Formula, System, Theory, Remark, Result
bare W(110) surface, "HfCl4 adsorbed on a full inhibitor layer of butylsilane (bound by SiH3(nBu) → SiC4H11* + ½ H2; 4.7 per nm²), slab cell with a surface area of 1.48 nm²", rev-vdW-DF2//r²SCAN+rVV10, not checked against measurements, non-dissociative adsorption energy (negative if bound) -0.31 eV
bare Ru(0001) surface, "reaction Hf(MeCp)2Me2 → C14H19Hf* + H* (by C-H scission; Hf(MeCp)2Me2 = dimethylbis(methylcyclopentadienyl)hafnium), slab cell with a surface area of 1.57 nm²", optB88-vdW//r²SCAN+rVV10, not checked against measurements, "E(adsorbed products) − E(separated reactants), with the surface annealed -2.25 eV"
amorphous HfO2 with 6.7 OH per nm², "reaction Hf(NO3)4 → Hf(NO3)3* + NO3* at a full inhibitor layer of (dimethylamino)trimethylsilane (bound by SiMe3(NMe2) + H* → SiC3H9* + C2H7N; 2.5 per nm²), less one molecule per cell,, 1.19 nm² cell", optB88-vdW//r²SCAN+rVV10, not checked against measurements; one patch of a glass that a learned potential made, "apparent barrier (transition state vs. separated reactants) -1.86 eV; activation energy E_a referenced to the adsorbed state 0.28 eV; change in transition-state energy due to the inhibitor (inhibited − uninhibited, most favorable site on each) 0.24 eV; E(adsorbed products) − E(separated reactants) -2.14 eV"
Si0.5Ge0.5(100)-(2×1):H (1 H per dimer atom), "reaction Ge-H* + Si3H8 → Ge-SiH3* + SiH3(SiH3), 1.22 nm² slab cell, gas phase at 10 Pa", transition-state theory on ωB97M-V//r²SCAN+rVV10, r2SCAN+rVV10 missed its lab check on sticking probabilities; one random arrangement of the alloy; with estimated vibrations, "log10 of the first-order rate constant for reaction of the adsorbed species, in s⁻¹, at 250 °C -11.9"
bare Cu(111) versus amorphous HfO2 with 6.7 OH per nm², "initial uptake of bis(cyclopentadienyl)dimethylhafnium with no inhibitor, precursor at 10 Pa", transition-state theory on r²SCAN+rVV10 (no better than guessing on published processes), "this method missed its lab check on sticking probabilities; first steps on ideal surfaces, not a film's selectivity; one patch of a glass that a learned potential made; the limits are for a further step that takes 1 s or no time; this approach missed its lab check on selectivity; uptake on Cu(111) may be too high", "lower bound on log10(r_uptake on Cu(111) / r_uptake on HfO2) at 150 °C -4.5; lower bound on log10(r_uptake on Cu(111) / r_uptake on HfO2) at 250 °C -3.2; lower bound on log10(r_uptake on Cu(111) / r_uptake on HfO2) at 350 °C -2.4; upper bound on log10 of the uptake-rate ratio, Cu(111) to HfO2, at 150 °C -0.5; upper bound on log10 of the uptake-rate ratio, Cu(111) to HfO2, at 250 °C -0.3; upper bound on log10 of the uptake-rate ratio, Cu(111) to HfO2, at 350 °C -0.1"
clean TiN(100) surface, "reaction [C2H3O2]* + Ru(EtCp)(NC4H4) → EtCp* + [C2H3O2]Ru(NC4H4)* (Ru(EtCp)(NC4H4) = (ethylcyclopentadienyl)(pyrrolyl)ruthenium) at a full inhibitor layer of acetic acid (bound by AcOH → C2H3O2* + ½ H2; 5.6 per nm²), 1.78 nm² slab cell, gas phase at 10 Pa", transition-state theory on r²SCAN+rVV10, "not checked against measurements; from a constrained structure, not a true saddle; its electronic state is in doubt; with estimated vibrations", "log10 A (s⁻¹), reaction from the adsorbed state, 250 °C 13.1; log10 of the first-order rate constant for reaction of the adsorbed species, in s⁻¹, at 250 °C -35.7"
amorphous Si3N4 with 4.3 NH2 and 4.3 NH per nm², "bis(1-dimethylamino-2-propoxo)nickel adsorbed, 2.33 nm² cell", transition-state theory on ωB97M-V//r²SCAN+rVV10, "not checked against measurements; a lower, reacted state exists; one patch of a glass that a learned potential made; the slab has a lower form", Arrhenius activation energy of molecular desorption at 250 °C 1.20 eV; log10 of the molecular desorption rate constant in s⁻¹ at 150 °C 4.4; log10 of the molecular desorption rate constant in s⁻¹ at 250 °C 7.1; log10 of the molecular desorption rate constant in s⁻¹ at 350 °C 9.0; log10 of the molecular desorption rate constant in s⁻¹ at 450 °C 10.3
"Mo(110), with half a layer of O in threefold hollows (2×1)", "MoO2Cl2 adsorbed on a full inhibitor layer of (dimethylamino)trimethylsilane (bound by SiMe3(NMe2) → SiC3H9* + C2H6N*; 1.1 per nm²), 1.82 nm² cell, gas at 10 Pa", transition-state theory on rev-vdW-DF2//r²SCAN+rVV10, "not checked against measurements; the inhibitors move aside, over an unknown barrier; with estimated vibrations", "log10 of the equilibrium fractional coverage by the intact molecule at 400 °C, ignoring reactions 0.0"